With hybrid DFT (HSE06), we obtain for Bi2MnBr8 (space group C2/m, #12) a sizes of the largest moments within atomic spheres (Mn) of 4.56 μB.

With DFT (r2SCAN), we obtain for Al3Np(BO3)4 (space group C2, #5) a formation energy of -3.01 eV/atom.

With r²SCAN+U+rVV10, we obtain for Tl2CrCl6 (space group Fm-3m, #225) a states at Fermi level with spin-orbit coupling of 0.39 per eV per atom.

With DFT (r2SCAN), we obtain for Pd3In2P (space group Cmcm, #63) a mean Bader charge (Pd) of -0.37 e, a mean Bader charge (In) of 0.62 e and a mean Bader charge (P) of -0.13 e.